DFT results

According to DFT-PBEsol, a neutral H vacancy (site 2 of 3) in LiH₃Se₂O₆ (space group P1, #1) (72-atom simulation cell) (remark: doubtful: it relaxed to a cell whose proportions differ from the given one's by over 8%) has a net spin moment of the cell of 1 μB and a largest spin moment on one atom of 0.276 μB. According to DFT-r2SCAN, K substituting for La in CaLaSe2 (space group P4/mmm) (12.5% K) has a lattice constant a of 4.277 Å, a lattice constant c of 6.070 Å, a mean distance from the doped site to its 6 nearest neighbours of 3.075 Å and a change in volume per atom of 1.009 %. According to PET-OMAD-S (machine-learned potential), CaNb2IrPt (space group Fmm2) has a volume of 20.5 Å³ per atom. According to DFT-r2SCAN, the MgHg₂Te₃ (010) surface (space group Cc, #9) (13.7 Å thick film) has a surface energy of 0.25 J/m². According to DFT-HSE06, Ni on the Co site in CoPdCuSn (space group P3m1, #156) (1 of 9 replaced) has a substitution energy of -1.53 eV. At the optPBE-vdW level, Mg6Ir4ZnCdSi4 (space group Cm) (remark: doubtful: it includes the strain energy of another functional's geometry) shows a formation energy of -0.52 eV per atom. According to DFT-HSE06, the (001) surface of TiGa2 (space group I41/amd) (18.1 Å film) has a work function of 4.06 eV. According to DFT-r2SCAN, the Ti₃NbFe₂ (110) surface (space group P4/mmm, #123) (6.2 Å thick film) has a surface energy of 2.45 J/m². According to DFT-HSE06, the AuCu (110) surface (space group I4₁/amd, #141) (12.0 Å thick film) has a density of states within about 0.2 eV of the Fermi level of 0.215 states/eV per atom. According to DFT-r2SCAN, the B19 TiPt (110) surface (space group Pmma, #51) (7.1 Å thick film) has a surface energy of 1.88 J/m². At the vdW-DF-cx+U level, Fe on the Pd site in BaLa₂PdO₅ (space group P4/mbm, #127) (1 of 4 replaced) shows a net spin moment of the cell of 4 μB and a largest spin moment on one atom of 3.685 μB. According to DFT-PBEsol, Ca₂MgTeS₂ (space group Immm, #71) has a longitudinal speed of sound in a polycrystal of 5.352 km/s, a transverse speed of sound in a polycrystal of 3.094 km/s and an elastic Debye temperature of 357.2 K. At the DFT-HSE06 level, the Mg₄VO₅ (001) surface (space group I4/m, #87) (4.2 Å thick film) (remark: not the ground state) shows a magnetic moment of 0.30 μB per atom. According to DFT (LDA), the (100) surface of MgLaPdSi2 (space group I-4m2) (12.5 Å film) (remark: doubtful: it includes the strain energy of another functional's geometry) has a surface energy of 1.57 J/m². According to BEEF-vdW, a neutral P vacancy (site 4 of 4) in In4P2AsSb (space group Pm) (32-atom cell) (remark: doubtful) has a net spin moment of the cell of 0.480 μB and a largest spin moment on one atom of 0.051 μB. According to HSE06+D3(BJ), a neutral Se vacancy (site 1 of 5) in In₄Ga₄S₃Se₅ (space group P3m1, #156) (48-site supercell, all Δμ = 0 relative to the elemental phases) (remark: doubtful: it includes the strain energy of another functional's geometry) has a formation energy of 2.22 eV. At the DFT-HSE06 level, the TiMoC (11-20) surface (space group R3m, #160) (4.5 Å thick film) shows a density of states within about 0.2 eV of the Fermi level of 0.677 states/eV per atom. At the DFT-r2SCAN level, the HfTaCN (11-20) surface (space group R-3m, #166) (6.3 Å thick film) shows a density of states within about 0.2 eV of the Fermi level of 0.398 states/eV per atom. At the DFT-PBEsol level, Pt on the Ir site in LaHf₂Ir₂ (space group I4/mmm, #139) (doped with 5.56% platinum) shows a density of states within about 0.4 eV of the Fermi level of 0.777 states/eV per atom. At the DFT-r2SCAN level, Ge on the Sb site (site 2 of 2) in Y₅ScSb₆ (space group C2/m, #12) (1 of 18 replaced) shows a lattice constant a of 7.522 Å, a lattice constant b of 13.03 Å, a lattice constant c of 7.520 Å, a mean distance from the doped site to its 6 nearest neighbours of 2.948 Å and a change in volume per atom of -0.818 %. According to DFT-r2SCAN, Cs₂K₃NaI₆ (space group Cm, #8) has an electron effective mass of 0.35 electron masses. According to DFT-r2SCAN, a neutral Y-on-La antisite defect in La₂YO₃ (space group P-3m1, #164) (24-atom simulation cell) has a mean outward shift of the defect site's first shell of neighbours of -0.219 Å and a largest shift of a host atom of 0.251 Å. According to DFT-HSE06, a neutral Ar interstitial in Fr2LiAlF6 (space group P-3m1) (30-atom cell) has a calculated widest gap near the Fermi level of 8.318 eV and a calculated gap between filled and empty levels of 8.318 eV. At the DFT (LDA) level, the (11-20) surface of InAl3BAs5 (space group R3m) (3.9 Å film) shows an electron affinity of 4.05 eV. According to DFT-HSE06, Ir on the Ta site in fergusonite YTaO₄ (space group C2/c, #15) (1 of 4 replaced) has a lattice constant a of 6.903 Å, a lattice constant b of 10.93 Å, a lattice constant c of 5.032 Å, a mean distance from the doped site to its 4 nearest neighbours of 1.910 Å and a change in volume per atom of -0.226 %. At the DFT-r2SCAN level, the SbAs₂Se₆ (010) surface (space group C2/c, #15) (10.4 Å thick film) (remark: doubtful: it includes the strain energy of another functional's geometry) shows a surface energy of 0.13 J/m². At the DFT-r2SCAN level, a neutral Cu vacancy in Ti₅CuAl₄ (space group P4/mmm, #123) (40-atom simulation cell) shows a density of states within about 0.4 eV of the Fermi level of 0.853 states/eV per atom. According to DFT-PBEsol, Au on the Ni site (site 3 of 4) in Hf₂Ni₉Al (space group P4/mmm, #123) (1 of 36 replaced) has a substitution energy of 0.30 eV. According to DFT-r2SCAN, ZrV2Mn (space group Immm) has a bulk modulus of 167 GPa. At the r2SCAN+rVV10 level, a neutral Pd-on-Ag antisite defect in FePd₉Ag₂ (space group P4/mmm, #123) (24-site supercell, all Δμ = 0 relative to the elemental phases) (remark: doubtful: it includes the strain energy of another functional's geometry) shows a formation energy of 0.01 eV. At the rVV10 level, W on the Mo site (site 2 of 2) in ZrMo₃S₈ (space group P-6m2, #187) (1 of 9 replaced) shows a density of states within about 0.4 eV of the Fermi level of 0.153 states/eV per atom. According to mTASK, the NaAg₄Cl₅ (100) surface (space group I4/mmm, #139) (3.9 Å thick film) has an electron affinity of 2.21 eV.